Calculated properties

Compound & System & Functional & Remark & Result \\
\hline
α-quartz SiO2(0001) with 9.7 geminal silanols per nm² & etch step (*O)2SiF2 + HCl(g) + H2O(g) → (*O)SiClF2 + *OH + H2O(g) (HCl breaking the Si-O back bond, with H2O as the proton's relay), 1.44 nm² cell & r2SCAN+rVV10 & - & d(Si–Cl) of the new bond in the product 2.00 angstrom; d(O–H) of the new bond in the product 0.97 angstrom \\
amorphous InGaZnO4 (cooled at 3 K/ps) & O atom (bonded to 3 In and 1 Ga; 3.10 Å from the defect) at an O vacancy holding two H (charge 0; as two H on metals; the missing O was bonded to 2 In and 1 Zn; nearest metals In at 2.0 Å, In at 2.1 Å, Zn at 2.2 Å, Ga at 2.9 Å and Zn at 3.3 Å) & HSE06 on r2SCAN geometries & such values missed their lab check; a learned potential made the glass & ¹⁷O quadrupolar coupling constant C_Q 1.89 MHz \\